DFT results

r²SCAN predicts that Zr2O3 in P-4m2 has a logarithmic average phonon frequency ω_log in r2SCAN of 30.4 meV, a r2SCAN London penetration depth λL in the clean limit of 113 nm, an intrinsic coherence length ξ0 from r²SCAN of 1509 nm and a λ⟨ω²⟩ (r2SCAN) of 520 meV².
r²SCAN gives Ti3C2Se in P-3m1 a logarithmic average phonon frequency ω_log in r2SCAN of 34.0 meV and a λ⟨ω²⟩ (r2SCAN) of 513 meV².